DFT results

We ran DFT (PBE) on the (001) surface of SrLa3Sb2 (space group P4/nmm) and found that its vacuum work function is 2.07 eV.

We ran r2SCAN+rVV10 on the (211) facet of BaAcTl2 (space group No. 225) and found that its vacuum work function is 2.82 eV.

We ran DFT (r2SCAN) on the (012) surface of Ni2Si (space group Pnma) (no spin) and found that its vacuum work function is 4.95 eV. Measurements on Ni2Si (Pnma) find a work function of 4.9 eV.

When the (011) facet of Ca2LaMg4Ge4 (space group No. 71) is calculated with DFT (r2SCAN), the vacuum work function is 2.40 eV.

We ran r2SCAN+rVV10 on the (11-20) surface of Pt2TlSb (space group P-6m2) and found that its vacuum work function is 4.64 eV.

When the (111) facet of CsPt2P2 (space group No. 12) is calculated with DFT (r2SCAN), the vacuum work function is 3.66 eV.

When the (100) facet of testibiopalladite (PdSbTe) is calculated with DFT (r2SCAN), the vacuum work function is 4.71 eV.

We ran r2SCAN+rVV10 on the (112) facet of ThPt2 (space group No. 139) and found that its vacuum work function is 3.90 eV.

We ran DFT (PBE) on the (010) surface of KSc4Ru2Te (space group Cmcm) and found that its vacuum work function is 1.39 eV.

We ran DFT (r2SCAN) on the (102) surface of BaAg (space group Pnma) and found that its vacuum work function is 2.45 eV.

When the (10-10) facet of Ta6C2N (space group No. 162) is calculated with DFT (r2SCAN), the vacuum work function is 3.34 eV.

When the (100) facet of BaRhGe3 (space group No. 107) is calculated with DFT (r2SCAN), the vacuum work function is 3.52 eV.

We ran r2SCAN+rVV10 on the (001) facet of PtIrCl8 (space group No. 21) (another cut) and found that its vacuum work function is 7.13 eV.

We ran DFT (r2SCAN) on the (112) facet of ThNi2B2C (space group No. 139) (no spin) and found that its vacuum work function is 3.62 eV.

When the (101) facet of CaAgSi (space group No. 62) is calculated with DFT (r2SCAN), the vacuum work function is 2.84 eV.

When the (11-2) surface of MgAu9 (space group P2/m) is calculated with DFT (r2SCAN), the vacuum work function is 4.91 eV.

When the (0001) facet of K2Ta3Se6 (space group No. 189) is calculated with DFT (PBE), the vacuum work function is 1.57 eV.

When the (110) facet of LaAuAl3 (space group No. 107) is calculated with DFT (PBE), the vacuum work function is 3.82 eV.

We ran DFT (r2SCAN) on the (010) facet of SmVB4 (space group No. 55) and found that its vacuum work function is 3.84 eV.

When the (001) facet of CaHf2Pd2 (space group No. 139) is calculated with DFT (r2SCAN), the vacuum work function is 1.92 eV.

We ran r2SCAN+rVV10 on the (331) facet of Au2Al (space group No. 225) and found that its vacuum work function is 4.69 eV.

We ran DFT (r2SCAN) on the (100) facet of Mo3Be (space group No. 223) and found that its vacuum work function is 4.19 eV.

When the (100) facet of Pd3Te2 (space group No. 63) is calculated with DFT (r2SCAN), the vacuum work function is 4.71 eV.

We ran DFT (PBE) on the (103) facet of TlNi2Se2 (space group No. 139) (no spin) and found that its vacuum work function is 4.49 eV.

We ran DFT (PBE) on the (111) facet of La3Al (space group No. 221) and found that its vacuum work function is 3.01 eV.

We ran r2SCAN+rVV10 on the (010) facet of BaGa (space group No. 63) and found that its vacuum work function is 2.25 eV.

We ran DFT (r2SCAN) on the (001) surface of CaBeGe (space group P4/nmm) and found that its vacuum work function is 2.09 eV.

When the (001) facet of K2Ba2Ta3O10 (space group No. 139) is calculated with DFT (r2SCAN), the vacuum work function is 2.15 eV.

We ran DFT (r2SCAN) on the (110) surface of Th2Rh (space group I4/mcm) and found that its vacuum work function is 2.88 eV.

We ran r2SCAN+rVV10 on the (001) facet of LuZrTe (space group No. 129) and found that its vacuum work function is 3.10 eV.

When the (114) facet of CuZnS2 (space group No. 115) is calculated with DFT (r2SCAN), the vacuum work function is 5.98 eV.

We ran DFT (r2SCAN) on the (100) facet of Ca2AcCu2Si2 (space group No. 12) and found that its vacuum work function is 2.34 eV.